| Formula | Case | Method | Remark | Result |
|---|---|---|---|---|
| Si(110) with adsorbed H covering the rest of the surface | band of the rock of SiH2 bonded to Ge and Si (mixed with the rock of SiH3 bonded to Si; one mode per cell) at the reacting site after the step Si2H6(g) → Si2H5* + H* (at two bonded surface atoms (bare Ge and bare Ge)), simulation cell of 1.3 nm² | rev-vdW-DF2 | not checked against measurements; the product may have lower forms; less sure, as it couples to atoms that were held | infrared intensity (per cell, field normal to the surface) 0.6 km/mol |
| bare β-Si3N4(0001) | Cl atom (bonded to Si of the surface; Cl-surface Si 2.05 Å) of the adsorbed product of the step HfCl3* → HfCl2* + Cl* (earlier: HfCl4 dissociates at its bond to Cl), coverage 0.67 per nm² | r2SCAN on r2SCAN+rVV10 geometries | the surface is metastable, as it has a lower form; the product may have lower forms | Bader charge of Cl (ground state) -0.76 e; Bader charge of Cl (with the core hole, counting its charge) 0.02 e; adsorbate's gain of Bader electrons with the core hole (which overstates the charge transfer) 0.19 |